First-principles data

Q: What does DFT-r2SCAN give for L10 FeNi?
A: The mean linear thermal expansion at 300 K is 13.1 ppm/K, the fully quasi harmonic thermal expansion at 300 K is 14.6 ppm/K, the electrons part of thermal expansion is 0.2 ppm/K, the mean Gruneisen parameter at 300 K is 2.16, the thermal pressure at 300 K is 7.5 MPa/K and the zero point swelling is 0.59 % of volume.

Task: estimate the DFT-r2SCAN result for Sc4C3 (space group I-43d).
Answer: mean linear thermal expansion at 300 K 8.9 ppm/K, mean linear thermal expansion from 300 to 1000 K 10.0 ppm/K, fully quasi harmonic thermal expansion at 300 K 9.3 ppm/K, mean Gruneisen parameter at 300 K 1.26, thermal pressure at 300 K 3.1 MPa/K and zero point swelling 0.65 % of volume

Measurements on Ti2AlN (P63/mmc) find a linear thermal expansion coefficient of 10.3 10⁻⁶/K (average over a and c axes, high-temperature diffraction).
Task: estimate the DFT-r2SCAN result for MAX-phase Ti2AlN.
Answer: mean linear thermal expansion at 300 K 7.3 ppm/K, mean linear thermal expansion from 300 to 1000 K 8.6 ppm/K, fully quasi harmonic thermal expansion at 300 K 7.5 ppm/K, electrons part of thermal expansion 0.1 ppm/K, mean Gruneisen parameter at 300 K 1.41 and thermal pressure at 300 K 3.6 MPa/K

Task: estimate the r2SCAN+rVV10 result for Ga2TeS2 (space group I41md).
Answer: mean linear thermal expansion at 300 K 8.9 ppm/K, mean linear thermal expansion from 300 to 1000 K 9.6 ppm/K, fully quasi harmonic thermal expansion at 300 K 9.2 ppm/K, mean Gruneisen parameter at 300 K 0.58, thermal pressure at 300 K 0.86 MPa/K and zero point swelling 0.43 % of volume

Q: What does DFT-r2SCAN give for ordered Mg0.75Cd0.25O (space group Pmn21)?
A: The mean linear thermal expansion at 300 K is 4.9 ppm/K, the mean linear thermal expansion from 300 to 1000 K is 6.8 ppm/K, the fully quasi harmonic thermal expansion at 300 K is 5.0 ppm/K, the mean Gruneisen parameter at 300 K is 0.71, the thermal pressure at 300 K is 1.7 MPa/K and the zero point swelling is 0.85 % of volume.

Task: estimate the r2SCAN+rVV10 result for ordered InSb0.25As0.75 (space group P-43m).
Answer: mean linear thermal expansion at 300 K 5.2 ppm/K, mean linear thermal expansion from 300 to 1000 K 5.5 ppm/K, fully quasi harmonic thermal expansion at 300 K 5.3 ppm/K, mean Gruneisen parameter at 300 K 0.64, thermal pressure at 300 K 0.86 MPa/K and zero point swelling 0.28 % of volume

Task: estimate the DFT-r2SCAN result for Gd3RuO7 (space group Cmc21).
Answer: mean linear thermal expansion at 300 K 2.8 ppm/K, mean linear thermal expansion from 300 to 1000 K 3.8 ppm/K, fully quasi harmonic thermal expansion at 300 K 2.5 ppm/K, mean Gruneisen parameter at 300 K 0.40, thermal pressure at 300 K 1.0 MPa/K and zero point swelling 0.52 % of volume